At the PBEsol level, ordered Sn0.125Si0.875C in Pm shows a static dielectric constant ε_0 of 11.1.
According to PBEsol, α-AlF3 (ε_biax = +2% in the (0001) plane) has a static dielectric constant ε_0 of 4.8. When unstrained AlF3 (R-3c) is measured, the static permittivity is 6.
At the r²SCAN level, Sc2YLaO6 in P-3m1 (ε_biax = -0.5% in the (0001) plane) shows a calculated E_gap of 3.70 eV.
According to MACE-MPA-0 (machine-learned potential), Re3WSTe7 in Pm (remark: doubtful: it includes the strain energy of another functional's geometry) has a formation energy from the elements of -0.08 eV per atom.